Cu15Fe3Sc15GaAlTiO38N (space group No. 143) | r2SCAN+U | gain of a non-collinear order over the lowest collinear one: 23.9 meV per magnetic atom | gain of a non-collinear order with the crystal held: 29.4 meV per magnetic atom | gain of a non-coplanar order over the lowest flat or collinear one: 0.0 meV per magnetic atom | gain of the lowest order found, collinear or not, over the try's own: 23.9 meV per magnetic atom | angle between the nearest spins that lie on no one line: 120 ° | net moment per magnetic atom with spins free to turn: 0.00 μB
RbFe3O5 (space group Fm-3) | r2SCAN+U | gain of a non-collinear order over the lowest collinear one: 7.8 meV per magnetic atom | gain of a non-collinear order with the crystal held: 9.5 meV per magnetic atom | gain of a non-coplanar order over the lowest flat or collinear one: 2.3 meV per magnetic atom | gain of the lowest order found, collinear or not, over the try's own: 7.9 meV per magnetic atom | angle between the nearest spins that lie on no one line: 146 ° | net moment per magnetic atom with spins free to turn: 0.00 μB
Fe2GeO5 (space group No. 58) | r2SCAN meta-GGA | gain of a non-collinear order over the lowest collinear one: 2.5 meV per magnetic atom | gain of a non-collinear order with the crystal held: 3.5 meV per magnetic atom | gain of a non-coplanar order over the lowest flat or collinear one: 0.0 meV per magnetic atom | gain of the lowest order found, collinear or not, over the try's own: 2.5 meV per magnetic atom | angle between the nearest spins that lie on no one line: 34 ° | net moment per magnetic atom with spins free to turn: 0.00 μB
Mn3Ni (space group P-4m2) | r2SCAN meta-GGA | gain of a non-collinear order over the lowest collinear one: 20.8 meV per magnetic atom | gain of a non-collinear order with the crystal held: 28.6 meV per magnetic atom | gain of a non-coplanar order over the lowest flat or collinear one: 0.0 meV per magnetic atom | gain of the lowest order found, collinear or not, over the try's own: 23.2 meV per magnetic atom | angle between the nearest spins that lie on no one line: 120 ° | net moment per magnetic atom with spins free to turn: 0.00 μB
CsFeO2 (space group No. 136) | r2SCAN+U | gain of a non-collinear order over the lowest collinear one: 21.1 meV per magnetic atom | gain of a non-collinear order with the crystal held: 22.9 meV per magnetic atom | gain of a non-coplanar order over the lowest flat or collinear one: 0.0 meV per magnetic atom | gain of the lowest order found, collinear or not, over the try's own: 22.4 meV per magnetic atom | angle between the nearest spins that lie on no one line: 135 ° | net moment per magnetic atom with spins free to turn: 0.00 μB
Mn3Ga (space group No. 221) | DFT-LDA | gain of a non-collinear order over the lowest collinear one: 21.9 meV per magnetic atom | gain of a non-collinear order with the crystal held: 21.9 meV per magnetic atom | gain of a non-coplanar order over the lowest flat or collinear one: 0.0 meV per magnetic atom | gain of the lowest order found, collinear or not, over the try's own: 46.4 meV per magnetic atom | angle between the nearest spins that lie on no one line: 120 ° | net moment per magnetic atom with spins free to turn: 0.00 μB
Hf4Mn3Co2Ga3 (space group No. 12) | r2SCAN meta-GGA | gain of a non-collinear order over the lowest collinear one: 0.0 meV per magnetic atom | gain of a non-collinear order with the crystal held: 0.0 meV per magnetic atom | gain of a non-coplanar order over the lowest flat or collinear one: 0.0 meV per magnetic atom | gain of the lowest order found, collinear or not, over the try's own: 0.0 meV per magnetic atom | net moment per magnetic atom with spins free to turn: 0.69 μB | magnetisation with spins free to turn: 0.22 T
ordered Mg0.5Zn0.5Mn (space group No. 225) | r2SCAN meta-GGA | gain of a non-collinear order over the lowest collinear one: 27.1 meV per magnetic atom | gain of a non-collinear order with the crystal held: 23.1 meV per magnetic atom | gain of a non-coplanar order over the lowest flat or collinear one: 0.0 meV per magnetic atom | gain of the lowest order found, collinear or not, over the try's own: 27.1 meV per magnetic atom | angle between the nearest spins that lie on no one line: 119 ° | net moment per magnetic atom with spins free to turn: 1.96 μB
Mn3Sc4In6Al11O36 (space group No. 150) | r2SCAN meta-GGA | gain of a non-collinear order over the lowest collinear one: 15.5 meV per magnetic atom | gain of a non-collinear order with the crystal held: 16.7 meV per magnetic atom | gain of a non-coplanar order over the lowest flat or collinear one: 0.0 meV per magnetic atom | gain of the lowest order found, collinear or not, over the try's own: 15.5 meV per magnetic atom | angle between the nearest spins that lie on no one line: 120 ° | net moment per magnetic atom with spins free to turn: 0.00 μB
Mn3WO6 (space group No. 205) | r2SCAN+U | gain of a non-collinear order over the lowest collinear one: 2.9 meV per magnetic atom | gain of a non-collinear order with the crystal held: 3.0 meV per magnetic atom | gain of a non-coplanar order over the lowest flat or collinear one: 0.6 meV per magnetic atom | gain of the lowest order found, collinear or not, over the try's own: 2.9 meV per magnetic atom | angle between the nearest spins that lie on no one line: 141 ° | net moment per magnetic atom with spins free to turn: 0.00 μB
Ni7Fe10O24 (space group No. 12) | r2SCAN meta-GGA | gain of a non-collinear order over the lowest collinear one: 0.0 meV per magnetic atom | gain of a non-collinear order with the crystal held: 0.0 meV per magnetic atom | gain of a non-coplanar order over the lowest flat or collinear one: 0.0 meV per magnetic atom | gain of the lowest order found, collinear or not, over the try's own: 0.0 meV per magnetic atom | net moment per magnetic atom with spins free to turn: 0.00 μB | magnetisation with spins free to turn: 0.00 T
Mn3Pd (space group No. 115) | DFT-LDA | gain of a non-collinear order over the lowest collinear one: 36.2 meV per magnetic atom | gain of a non-collinear order with the crystal held: 36.2 meV per magnetic atom | gain of a non-coplanar order over the lowest flat or collinear one: 0.0 meV per magnetic atom | gain of the lowest order found, collinear or not, over the try's own: 43.4 meV per magnetic atom | angle between the nearest spins that lie on no one line: 120 ° | net moment per magnetic atom with spins free to turn: 0.00 μB
Mn3P2 (space group No. 155) | r2SCAN meta-GGA | gain of a non-collinear order over the lowest collinear one: 3.4 meV per magnetic atom | gain of a non-collinear order with the crystal held: 7.6 meV per magnetic atom | gain of a non-coplanar order over the lowest flat or collinear one: 0.0 meV per magnetic atom | gain of the lowest order found, collinear or not, over the try's own: 7.5 meV per magnetic atom | angle between the nearest spins that lie on no one line: 120 ° | net moment per magnetic atom with spins free to turn: 0.00 μB
AlCr3S4 (space group Pm-3m) | DFT-LDA | gain of a non-collinear order over the lowest collinear one: 15.9 meV per magnetic atom | gain of a non-collinear order with the crystal held: 15.8 meV per magnetic atom | gain of a non-coplanar order over the lowest flat or collinear one: 0.0 meV per magnetic atom | gain of the lowest order found, collinear or not, over the try's own: 15.9 meV per magnetic atom | angle between the nearest spins that lie on no one line: 120 ° | net moment per magnetic atom with spins free to turn: 0.00 μB
Ba3SrHf2Re2O12 (space group Pn-3m) | r2SCAN meta-GGA | gain of a non-collinear order over the lowest collinear one: 4.9 meV per magnetic atom | gain of a non-collinear order with the crystal held: 4.9 meV per magnetic atom | gain of a non-coplanar order over the lowest flat or collinear one: 4.9 meV per magnetic atom | gain of the lowest order found, collinear or not, over the try's own: 11.1 meV per magnetic atom | angle between the nearest spins that lie on no one line: 122 ° | net moment per magnetic atom with spins free to turn: 0.00 μB
Fe9(OH)27·5H2O (space group P1) | r2SCAN+U+rVV10 | gain of a non-collinear order over the lowest collinear one: 8.7 meV per magnetic atom | gain of a non-collinear order with the crystal held: 8.1 meV per magnetic atom | gain of a non-coplanar order over the lowest flat or collinear one: 0.0 meV per magnetic atom | gain of the lowest order found, collinear or not, over the try's own: 8.7 meV per magnetic atom | angle between the nearest spins that lie on no one line: 121 ° | net moment per magnetic atom with spins free to turn: 0.00 μB